Simulation summary

With r2SCAN+rVV10//rev-vdW-DF2, we obtain for H2 adsorbed on Ru(0001) precovered with 2.9 CH2CHCH2 per nm² (1.02 nm² cell) (remark: the same calculation in rev-vdW-DF2 missed its lab check on clean surfaces; it may split as it lands) a change in adsorption energy from the clean surface (positive if weaker) of 0.09 eV.